DFT results

monoclinic HfO$_{2}$ (space group P2$_{1}$/c, #14), Si-on-O substitution, 4e site, 3 Hf + 1 O neighbors, mean distance 2.19 Å by G0W0 from r²SCAN + r²SCAN relaxation energies (remark: the host's gap may be too narrow; not converged with the cell's size; not checked against measurements) => transition level (2+/0) above E$_{v}$ 4.45 eV
Ti-doped polar orthorhombic Hf$_{0.5}$Zr$_{0.5}$O$_{2}$ (Pca2₁) with Ti on 6.25% of cation sites, one Hf$_{15}$Zr$_{15}$Ti$_{2}$O$_{64}$ quasi-random supercell as a single-domain (111) film, equibiaxial strain of -2%, Voigt axes set with 1 on the long axis and 3 on the polarization vector counted from the fluorite structure by GGA-PBEsol (remark: not checked against measurements) => elastic constant C$_{11}$ 415 GPa, elastic constant C$_{22}$ 396 GPa, elastic constant C$_{33}$ 373 GPa, elastic constant C$_{23}$ 134 GPa, elastic constant C$_{13}$ 130 GPa, elastic constant C$_{12}$ 173 GPa
isolated neutral Li–Se diatomic system, lowest electronic state found, relative to the separated-atom limit by scalar-relativistic r²SCAN (remark: not checked against measurements) => pair interaction energy at an interatomic distance of 0.8 Å 52.61 eV, pair interaction energy at an interatomic distance of 0.9 Å 34.33 eV, pair interaction energy at an interatomic distance of 1 Å 23.15 eV, pair interaction energy at an interatomic distance of 1.1 Å 15.63 eV, pair interaction energy at an interatomic distance of 1.2 Å 10.24 eV, pair interaction energy at an interatomic distance of 1.3 Å 6.330 eV
aqueous acid attack by H$_{3}$O⁺ on cluster-modeled SiCN (Si(NH$_{2}$)$_{3}$-N(CH$_{3}$)SiH$_{3}$) with hydrolytic Si-N bond rupture, 3 additional explicit water molecules, 1 M etchant, associative mechanism by ωB97M-V/SMD//B3LYP-D4 (remark: this method missed its lab check) => electronic energy of the sixth intermediate relative to the separated reactants (adduct) -167.5 kJ/mol, electronic energy of the seventh transition state relative to the separated reactants (Si-N breaks) -149.9 kJ/mol, ΔE$_{elec}$ of the product complex vs. separated reactants -230.8 kJ/mol
substitutional Ti on Al sites at the Σ5 (210)[001] STGB in L1₂ Al$_{3}$Sc, solute coverage of 0.89 nm⁻² by RPBE (remark: not checked against measurements) => ΔE$_{seg}$, most stable site, referenced to the like site in bulk Al$_{3}$Sc (negative for binding) -0.47 eV
β-Si$_{3}$N$_{4}$, Al-on-Si substitution by r²SCAN => d$_{NN}$(Al–N) at q = 0 1.82 Å, distance of the Al atom from the lattice site, charge 0 0.06 Å
amorphous indium gallium zinc oxide with an atomic ratio of In:Ga:Zn = 1:3:6, O atom (bonded to 1 Ga and 2 Zn; 3.61 Å from the defect) at interstitial H (charge +1; as a hydroxyl; nearest metals Zn at 2.4 Å, Zn at 2.5 Å, Zn at 2.5 Å, Zn at 2.6 Å and Ga at 2.8 Å) by HSE06 on r²SCAN geometries (remark: such values missed their lab check; a learned potential made the glass) => C_Q(¹⁷O) -4.63 MHz
saddle point for the gas-phase TiCl$_{4}$ + H → TiCl$_{3}$ + HCl abstraction reaction, doublet PES by ωB97X-D3(BJ) => interatomic distance R(Ti-Cl) of the cleaving bond 2.18 Å, Mayer bond order (MBO) of the Ti–Cl bond being broken 1.06, bond-forming H···Cl distance 1.83 Å, Mayer bond order of the developing hydrogen–chlorine bond 0.24